Calculated properties

Formula; Space group; Theory; Formation energy [eV/atom]
PdNbSe; P2_13; PBEsol; -0.16
BaLa2PdO5; P4/mbm; PBEsol; -2.70
MgPbMo2O8; I-4; r2SCAN; -2.18
ZrAuCuIn; F-43m; PET-OMat-S (machine-learned potential); -0.35